Simulation summary

Calculations on Sc5AlN6 in No. 155 with r2SCAN yield a density of 3.606 g/cm³, a mean distance to the nearest neighbour of 2.063 Å, a lattice constant a of 6.312 Å, a lattice constant c of 13.45 Å and a mean distance from the Sc site to its 4 nearest neighbours of 2.160 Å.
With PBE, we obtain for ordered Ge0.5Si0.5O2 in No. 31 (+1.6% biaxial strain in the (001) plane) a hole mass (harmonic mean over directions) of 1.404 m_e.
Calculations on ordered Sn0.75Si0.25 in No. 156 with LAK yield a density of states within about 0.2 eV of the Fermi level of 0.036 states/eV per atom.
With PBE, we obtain for RbAu3Se2 in No. 164 (+1.5% uniaxial strain along [0001]) an energy relative to the unstrained cell of 0.088 meV/atom and a uniaxial stress, positive in tension of 0.081 GPa.
With PBE+D3(BJ), we obtain for Hf3S4Se2 in No. 164 (+2% biaxial strain in the (0001) plane) a lattice constant a of 3.710 Å, a lattice constant c of 17.45 Å, a density of 6.559 g/cm³, a mean distance to the nearest neighbour of 2.595 Å, a shortest distance from Se to its first shell of neighbours of 2.665 Å and a longest distance from Se to its first shell of neighbours of 2.665 Å.
With PBEsol, we obtain for DyTaO4 (dysprosium orthotantalate) in No. 13 (remark: not the ground state) a net moment of 0.83 μB per atom.
With r2SCAN, we obtain for CuGaW2O8 in No. 3 (+3% biaxial strain in the (001) plane) a volume of 11.1 Å³ per atom.
With SevenNet-0 (machine-learned potential), we obtain for TiCo4Al8 in No. 139 an elastic constant C44 of 39.62 GPa.